DFT results

We ran r2SCAN+rVV10 on Sr(Ge) in Ge4 S3 Se1 [P-1, #2] (ordered alloy, Wyckoff position 2i, coordinated by 3 S at an average distance of 2.44 Å) and found that its Bader charge of the Sr atom (defect charge 0) is 1.50 e. We ran r²SCAN on Sr(Al) in Al1 Ga3 P4 [P-43m, #215] (ordered phase of the alloy) and found that its Bader charge of the Sr atom (defect charge 0) is 1.40 e and its Bader charge of the Sr atom (defect charge -1) is 1.39 e.